Simulation summary

An O atom (neighbours Ga at 1.96 Å (which has 4 O), Zn at 2.04 Å (4 O), Zn at 2.05 Å (4 O), In at 2.12 Å (5 O); 2.32 Å from the defect) at an O vacancy (charge +2; the missing O was bonded to 2 In and 1 Zn; nearest metals Zn at 2.0 Å, In at 2.5 Å, In at 2.6 Å, Zn at 2.8 Å and Zn at 3.0 Å) in a-InGaZnO<sub>4</sub> obtained at a quenching rate of 270 K ps⁻¹ was studied in HSE06 ΔSCF on r2SCAN geometries (remark: not checked against measurements; a learned potential made the glass; includes a lasting rearrangement of the glass; without the cell's charged background, about 0.2 eV higher per unit of positive charge), where its O 1s core-level binding energy shift relative to the O average in the defect-free film equals 0.79 eV.